crystal & space group & system & method & remark & result \\
\hline
Ca$_{5}$Ir$_{2}$ICl & No. 41 & - & r²SCAN & - & G 12 GPa; E 32 GPa \\
BeGaAsTe & P2221 & - & r2SCAN+rVV10 & - & theoretical direct band gap 1.79 eV \\
Pd$_{3}$Te$_{2}$ & No. 11 & - & r²SCAN & - & cell volume per atom 21.5 Å^3/atom \\
Na$_{6}$Ba$_{3}$Zr$_{26}$N$_{39}$ & No. 1 & - & r²SCAN & - & E$_{form}$ -1.61 eV/atom \\
Ac$_{4}$Ti$_{3}$O$_{12}$ & No. 139 & - & r²SCAN & - & G 68 GPa; E 174 GPa \\
(10-11) Mn$_{2}$AlC surface & No. 194 & - & r²SCAN & - & E$_{surf}$ 1.82 J/m2 \\
ThB2O5 & P3121 & - & r²SCAN & - & E$_{form}$ -3.20 eV/atom \\
(0 0 1) PtSbI surface & No. 2 & - & r2SCAN+rVV10 & - & E$_{surf}$ 0.26 J/m2 \\
Pb$_{5}$Ru$_{8}$O$_{26}$ & No. 166 & neutral missing O atom (VO), μ_O at the O-rich limit & r²SCAN & - & defect formation energy 0.91 eV \\
caesium uranate (Cs$_{2}$UO$_{4}$) & No. 62 & (2 1 1)-oriented surface & r2SCAN+rVV10 & perhaps lowered by a distortion & E$_{surf}$ 0.35 J/m2 \\
Sc4Hf4Ge7Se21 & P3 & - & r2SCAN+D4 & - & calculated density 5.70 g/cm³; energy relative to the most stable decomposition products 38 meV atom⁻¹ \\
CdInBr$_{3}$ & No. 62 & - & r²SCAN & - & theoretical bandgap 2.50 eV \\
(1 1 0) ScSbSe$_{3}$ surface & No. 15 & slab: large & the study of adsorption in HSE06+D4 (starting from r2SCAN+rVV10's structures) & - & adsorption energy E$_{ads}$ of CO calculated using HSE06 with the D4 dispersion correction -0.67 eV \\
Bi$_{3}$InTe$_{6}$ & No. 160 & - & HSE & - & theoretical bandgap 0.49 eV \\
AgCd$_{26}$Se$_{26}$At & No. 216 & neutral missing At atom (VAt), μ_At at the At-rich limit & r²SCAN & - & defect formation energy 2.08 eV \\
Ca5Bi2Mg2TeI6 & P3m1 & (10-19) surface & r²SCAN & - & E$_{surf}$ 0.21 J/m2 \\
zirconium monotelluride (ZrTe) & No. 109 & - & r2SCAN+rVV10 & - & incompressibility 105 GPa \\
As$_{2}$Te & No. 164 & - & r2SCAN+rVV10 & - & specific surface energy of the easiest face in its most favourable termination 0.19 J/m2; work function of the most stable termination of the lowest-energy surface 4.27 eV \\
Ta$_{4}$HgTe$_{2}$ & No. 139 & - & r²SCAN & - & calculated density 12.15 g/cm³; energy relative to the most stable decomposition products 22 meV atom⁻¹; E$_{coh}$ per atom 5.47 eV/atom; total DOS at the Fermi energy 0.63 per eV per atom \\
Ag$_{6}$Re$_{2}$O$_{8}$TeSe & No. 4 & - & r²SCAN & - & total magnetic moment per atom 0.00 μB/atom \\
(1 1 1) Cu$_{4}$In$_{4}$PTe$_{7}$ surface & No. 216 & - & r²SCAN & - & E$_{surf}$ 0.38 J/m2 \\
Cs$_{3}$Al$_{2}$H$_{3}$F$_{6}$ & No. 176 & wavelength: 157, thickness: 1000, diameter: 30, bias: 2, gap: G0W0, bands: semilocal & a photodiode's simulation (drift-diffusion, with G0W0's gap and AMSET on r2SCAN's bands) & - & photodiode 3 dB bandwidth 0.01 GHz; QE (λ = 157 nm) 74 %; η × f$_{3dB}$ 0.01 GHz; saturation current density J$_{sat}$ 3.4 A/cm² \\
BaMgTaN3 & Cmcm & - & r2SCAN, with faces that a learned potential relaxed and DFT didn't & - & E$_{form}$ of a 5 nm particle from MLFF-relaxed slabs not re-relaxed in DFT -1.148 eV/atom \\
LuZr2N & P-3m1 & - & r²SCAN & - & maximum magnetic moment on an individual atom 0.06 μB; spontaneous magnetization 0.00 T; absolute value of the spin polarization at E$_{F}$ 0.00 %; energy of the lowest non-ferromagnetic order relative to the ferromagnetic state -32.2 meV per magnetic atom \\
(1 1 0) Sr$_{23}$SiO$_{24}$ surface & No. 38 & - & r²SCAN & - & E$_{surf}$ 1.10 J/m2 \\
Hf$_{4}$Zr$_{16}$O$_{37}$S & No. 1 & - & DD-r2SCANH with spin-orbit coupling & - & DD-r2SCANH minimum direct gap minus fundamental gap 0.03 eV \\
NbKrF$_{7}$ & No. 14 & - & r2SCAN+rVV10 & - & incompressibility 13 GPa \\
LiNi$_{2}$ScO$_{4}$ & No. 65 & - & r2SCAN+U+rVV10 & - & calculated density 5.16 g/cm³; energy relative to the most stable decomposition products 37 meV atom⁻¹ \\
(10-12) HfTi$_{2}$ surface & No. 191 & - & r²SCAN & - & electron work function 3.65 eV \\
Ba$_{2}$ZnSe$_{3}$ & No. 62 & - & HSE & - & theoretical bandgap 2.62 eV \\
KSc$_{2}$Zr$_{2}$C$_{3}$F$_{2}$ & No. 166 & - & r2SCAN+rVV10 & - & cell volume per atom 13.8 Å^3/atom \\
SrCuF$_{4}$ & No. 62 & - & r2SCAN+rVV10 & - & G 22 GPa; E 59 GPa \\